W5MoIr5Cu [Pm], neutral Ir-on-W antisite (site 3 of 5), 24-atom cell, from the pure elements / r2SCAN / E_f -0.2 eV
ScRh6Ga5 [C2/m] / TASK / electronic DOS in a window of about ±0.4 eV centered on the Fermi energy 0.343 states/eV per atom
Bi5SbS4Te5 [P3m1], Br_S defect (site 1 of 4), 1 of 12 replaced / BEEF-vdW (remark: doubtful: it includes the strain energy of another functional's geometry) / ΔE_sub -0.2 eV
In2AlP3 [C222_1], V_P^{0} defect (next to 2 Al and 2 In), 24-atom supercell, referenced to the pure elements / r²SCAN+D4 / E_f 3.6 eV
LaY2Cu2Al7 [C2/m], V_Al^{0} defect (7-fold site), 36-atom supercell / r2SCAN / average displacement of first-nearest-neighbor atoms away from the defect site -0.007 angstrom / maximum host-atom displacement Δr_max 0.041 angstrom
YAlCO [P63mc] / HSE06 / volume 13 Å^3/atom
MgLu2TiO6 [P21/c], neutral Ti vacancy, 40-atom cell / r2SCAN / average displacement of first-nearest-neighbor atoms away from the defect site 0.096 angstrom / maximum host-atom displacement Δr_max 0.245 angstrom
FeMoO4Cl [P4/nmm], two-dimensional crystal, 2L / rev-vdW-DF2 (remark: not the ground state) / theoretical bandgap energy 0.6 eV
CaSnAs2O8 [C2/m], neutral As vacancy, 48-atom cell / mTASK / net μ_spin per cell 1 μ_B / largest local magnetic moment (spin contribution) 0.414 μ_B
Ge5Si2 [Imm2], V_Ge^{0} defect (site 6 of 6), 28-atom supercell / r2SCAN / average displacement of first-nearest-neighbor atoms away from the defect site -0.285 angstrom / maximum host-atom displacement Δr_max 0.437 angstrom
ordered Cd0.8Zn0.2Se0.2Te0.8 [Cm], V_Te^{0} defect (site 1 of 4), 30-atom supercell / LDA / theoretical largest energy gap near the Fermi level 0.552 eV / theoretical energy separation between the highest filled and lowest empty states 0.552 eV
BaPdAgZn (11-20) [R3m], film 9.0 angstroms in thickness / PBEsol / specific surface energy 0.8 J/m²